AM05 gives MnIr5 (space group P2/m) a DOS near EF (about ±0.4 eV) of 0.984 states/eV per atom, a spin polarisation of the electronic states near the Fermi level of 12.92 % and a highest spin moment of any atom of 2.188 μ_B.
r2SCAN predicts that diplatinum silicide (Pt2Si) (space group P31m) has a DOS near EF (about ±0.4 eV) of 0.206 states/eV per atom.
HSE06 predicts that Al-site Cd (Cd_Al) (site 1 of 3) in Ru7CuAl6 (space group P4/mmm) (8.33% Cd) has a DOS near EF (about ±0.4 eV) of 0.700 states/eV per atom.
rMS-RPBEl predicts that a neutral Bi-on-Ga antisite in BiGaSnTe (space group R3m) (28-atom cell) has a DOS near EF (about ±0.4 eV) of 0.112 states/eV per atom.
r2SCAN gives a neutral vacancy on the Y sublattice (V_Y) (site 1 of 2) in Y3AgGa12 (space group P4/mmm) (32-atom cell) a DOS near EF (about ±0.4 eV) of 0.358 states/eV per atom.
PBEsol+SOC predicts that Pd3CuO (space group Pm-3m) has a DOS near EF (about ±0.4 eV) of 0.561 states/eV per atom.
r2SCAN predicts that Nb-site Ga (Ga_Nb) in AlB2-type niobium diboride (space group P6/mmm) (6.25% Ga) has a DOS near EF (about ±0.4 eV) of 0.326 states/eV per atom.
TM predicts that neutral antisite Nb on the Mo sublattice (Nb_Mo) in NbVMo8Si6 (space group C2) (32-atom cell) has a DOS near EF (about ±0.4 eV) of 0.617 states/eV per atom.
r2SCAN predicts that a neutral Sc vacancy in ScTaRuIr (space group F-43m) (32-atom cell) has a DOS near EF (about ±0.4 eV) of 0.733 states/eV per atom.
r2SCAN predicts that Pd2BiTe3 (space group P-3m1) has a DOS near EF (about ±0.4 eV) of 0.468 states/eV per atom.
vdW-DF3-opt1 gives ZrPtNi4 (space group F-43m) a DOS near EF (about ±0.4 eV) of 1.126 states/eV per atom.
EV93 gives Sc3InS (space group Pm-3m) a DOS near EF (about ±0.4 eV) of 0.620 states/eV per atom.